Computed values

According to WC, Hf3Co3Ni3In2Ga in Imm2 has a magnetization M of 0.05 Bohr magnetons per atom.

At the r²SCAN level, L12 VPd3 (uniaxially strained by +2.25% along [111]) (remark: not the ground state; doubtful) shows a magnetization M of 0.36 Bohr magnetons per atom.

At the rVV10 level, VPb2Cl6 in C2/m shows a magnetization M of 0.33 Bohr magnetons per atom.

According to LDA, the potassium chromium molybdenum oxide K3CrMo2O6 in C2/m (remark: not the ground state) has a magnetization M of 0.25 Bohr magnetons per atom.

At the HSE03 level, ordered YTiSn0.75Ge0.25 in I4mm shows a magnetization M of 0.22 Bohr magnetons per atom.

According to LC-ωPBE, Rb2VF4 in I4/mmm (+0.5% biaxial strain in the (001) plane) has a magnetization M of 0.00 Bohr magnetons per atom.

At the r²SCAN level, Sr2Pd2FeRuGe4 in C222 (remark: doubtful) shows a magnetization M of 0.27 Bohr magnetons per atom.

According to r²SCAN+rVV10, VMoSSe3 in P3m1 has a magnetization M of 0.16 Bohr magnetons per atom.

According to HSE12s, ordered Co2Ga0.5Al0.5Sn in Pmmm has a magnetization M of 0.97 Bohr magnetons per atom.

According to HSE12, the copper chromium selenide CuCrSe2 in R3m (pressure: 15 GPa) has a magnetization M of 0.75 Bohr magnetons per atom.

At the r²SCAN level, ZrSc2Fe3Pt6 in C2/m shows a magnetization M of 0.64 Bohr magnetons per atom.

According to LAK, intermetallic TaZrCrRu in P4mm has a magnetization M of 0.22 Bohr magnetons per atom.

According to r²SCAN-L, Fr2RhF5 in P4/mmm (-2% biaxial strain in the (001) plane) has a magnetization M of 0.00 Bohr magnetons per atom.

At the SCAN+rVV10 level, intermetallic Sc2TiAl in Fm-3m shows a magnetization M of 0.89 Bohr magnetons per atom.

According to HISS, the manganese chromium tin oxide MnCr2SnO6 in R3 has a magnetization M of 0.10 Bohr magnetons per atom.

According to mTASK, K2CrOCl5 in Cm has a magnetization M of 0.11 Bohr magnetons per atom.